Calculated properties

compound; symmetry; functional; remark; theoretical absorption onset energy minus bandgap [eV]; E_onset (direct absorption, α = 10/μm) [eV]; α_direct at λ = 589 nm [per μm]; photovoltaic efficiency limit of a 0.5 μm film from direct optical transitions [%]
Mn2V3W(PO4)6; P1; r2SCAN+U shifted to the HSE06 gap; -; 0.01; 4.49; 0.00; 14.5
CuTaPS5; P-1; r2SCAN+rVV10 shifted to the HSE06 gap; -; 0.42; 2.73; 1.4; 19.2
Cu2NiAsO6; C2/c; r2SCAN+U shifted to the HSE06 gap; -; 0.07; 2.51; 0.00; 13.1
C8H8OS2; P-1; r2SCAN+rVV10 shifted to the HSE06 gap; -; 0.12; 2.86; 0.00; 4.7
NiNbO4; P2/c; r2SCAN+U shifted to the HSE06 gap; -; 0.36; 1.89; 22; 19.7
Sr2AgCuS2F2; P-4m2; r2SCAN shifted to the HSE06 gap; -; 0.04; 4.09; 0.00; 11.4
Sr2DyMoO6; P21/c; r2SCAN+U shifted to the HSE06 gap; 4f levels left out; 0.58; 1.89; 8.0; 11.3
Ca4Bi2Te; I-42d; r2SCAN+rVV10 shifted to the HSE06 gap; -; 0.07; 2.04; 16; 26.3